Simulation summary

KTlW2O8 (C2/c) was studied in DFT (r2SCAN), where its volume per atom equals 13.2 Å³/atom. rhombohedral AgTe6Ti3 (R-3) was studied in hybrid DFT (HSE06), where its theoretical band gap Eg equals 0.00 eV.